First-principles data

- Nb5Pb (space group Cmmm): DFT-PBEsol cell volume per atom 18 Å^3/atom
- AgCu2 (space group #12): DFT-r2SCAN density of states within about 0.2 eV of the Fermi energy 0.282 states/eV per atom, total energy with respect to the P63/mmc structure -114.1 meV per atom
- V2PdAuNi8 (space group P-4m2): DFT-PBEsol unit-cell parameter a 4.619 Å, c-axis length 6.536 Å, density ρ 10.42 g/cm^3, mean nearest-neighbour distance 2.425 Å
- Mg4O8SiSn (space group #156): DFT-r2SCAN enthalpy of formation -2.7 eV/atom
- ordered MnSn0.5Ge0.5 (space group #107), +2% (001) biaxial strain: rev-vdW-DF2 density of states within about 0.2 eV of the Fermi energy 0.805 states/eV per atom, ⟨v_F⟩ 1.329 10⁵ m/s
- ordered In0.5Al1.5O3 (space group #12): SevenNet-0 (machine-learned potential) G_VRH 74.11 GPa, Hill-averaged Young's modulus 188.7 GPa, Voigt-Reuss-Hill Poisson ratio ν_VRH 0.273, longitudinal acoustic velocity (polycrystalline average) 7.358 km s⁻¹, shear sound speed (polycrystalline) 4.112 km s⁻¹, Debye temperature derived from elastic moduli 611.8 K
- V4FeS4 (space group I4/m): DFT-r2SCAN unit-cell parameter a 8.885 Å, c-axis length 3.177 Å, density ρ 5.136 g/cm^3, mean nearest-neighbour distance 2.315 Å
- AlLa2Pd4Pt2 (space group #12), ε_[001] = +3.6%, uniaxial: CHGNet 0.3.0 (machine-learned potential) strain energy 5.772 meV per atom, stress along the uniaxial loading direction (positive for tension) 2.715 GPa